First-principles data

According to optB88-vdW//r2SCAN+rVV10, the reaction C4H12NSi* + H2 → C4H13NSi + H* at a full inhibitor layer of bis(dimethylamino)dimethylsilane (bound by SiMe2(NMe2)2 + H* → SiC4H12N* + C2H7N; 2.1 per nm²) on a-SiO2 with an OH site density of 4.1 sites/nm² (1.45 nm² periodic slab model) (remark: r2SCAN+rVV10 missed its lab check on layers' densities and losses; one patch of a glass that a learned potential made; the slab has a lower form) has an activation barrier relative to the adsorbed state of 2.55 eV, a saddle-point energy relative to the isolated reactants of 2.44 eV, a reaction energy to the adsorbed products, relative to the separated reactants of 1.02 eV, a reaction energy from the separated reactants to the separated products of 1.88 eV and a byproduct desorption energy, E_des of 0.86 eV.
At the rev-vdW-DF2//r2SCAN+rVV10 level, the etch step (*Si)2(*SiH)SiH + Br2(g) → (*Si)2(*SiH)SiBr + HBr(g) (Br2 replacing H) on Si(100)-(2×1) slab fully H-capped at the dimers, one H per dimer atom (in-plane supercell area: 1.18 nm2) (remark: r2SCAN+rVV10 missed its lab check on barriers; a lower path may exist; a spin crossing wasn't calculated; a structure isn't fully relaxed; its electronic state is in doubt; other bonds change too; the saddle covers only part of the step) shows a forward activation barrier from an intermediate state of 1.45 eV, a ΔETS (relative to the separated reactants) of 0.46 eV and an activation energy of the reverse reaction, measured from the adsorbed products of 2.47 eV.
According to RPBE//r2SCAN+rVV10, the etch step (*N)2SiF2 + HF(g) + H2O(g) → (*N)SiF3 + *NH + H2O(g) (HF breaking the Si-N back bond, with H2O as the proton's relay; once the site has reacted with 1 HF) on amorphous Si3N4 surface with 4.3 F/nm² and 4.3 NH/nm² (reacting Si: initial d(Si-F) = 1.58, 1.58 Å, d(Si-N) = 1.72, 1.74 Å, 1.72 Å bond broken, 1.16 nm² supercell) (remark: r2SCAN+rVV10 missed its lab check on barriers; its edge-sharing tetrahedra may be unusually reactive; one patch of a glass that a learned potential made; one site of one small amorphous model; the saddle covers only part of the step; the surface is metastable, as it has a lower form) has an Ea (from the adsorbed state) of 1.36 eV, a ΔETS vs. isolated reactants of 0.85 eV and an activation energy of the reverse reaction starting from the adsorbed products of 1.69 eV.